Calculated properties

amorphous In-Ga-Zn-O (In:Ga:Zn = 3:1:1), In atom (bonded to 6 O at 2.15 to 2.40 Å), pristine, quenched model 1 by r2SCAN with semicore states (remark: such values missed their lab check, which had only other elements; a learned potential made the glass) => quadrupole coupling constant C_Q of ¹¹⁵In 174 MHz
amorphous InGaZnO4, O atom (bonded to 2 Ga and 1 Zn; 3.43 Å from the defect) at an O vacancy holding one H (charge +1; as H on metal; the missing O was bonded to 2 Ga and 1 Zn; nearest metals Ga at 1.9 Å, Zn at 2.4 Å, Ga at 2.9 Å, Ga at 3.0 Å and In at 3.5 Å) by HSE06 on r2SCAN geometries (remark: such values missed their lab check; a learned potential made the glass) => ¹⁷O quadrupole coupling constant (C_Q) 6.31 MHz